1. Sr₃ThAs₂Te₂ (No. 166): HSE theoretical band gap 1.30 eV
2. Sr₂SnSiO₆ (No. 225): r²SCANh theoretical band gap 3.72 eV
3. KAuH₆ (No. 166): r²SCAN theoretical band gap 3.99 eV
4. GeSiP₂ (No. 160): HSE theoretical band gap 1.10 eV
5. Na₃InF₆ (No. 225): HSE theoretical band gap 6.93 eV
6. BiSF (No. 198): GGA-PBE theoretical band gap 1.90 eV
7. HfOS (No. 156): HSE theoretical band gap 3.04 eV
8. HgCdSe₂ (No. 122): HSE theoretical band gap 0.67 eV
9. Cs₂Au₂Bi (No. 15): r²SCAN theoretical band gap 1.61 eV
10. Fe₃O₃(BO₃) (No. 176): r²SCAN theoretical band gap 1.86 eV
11. Sr₄Fe₄O₁₁ (No. 47): r²SCAN theoretical band gap 0.00 eV
12. Ag6V2O7 (R-3): HSE theoretical band gap 1.49 eV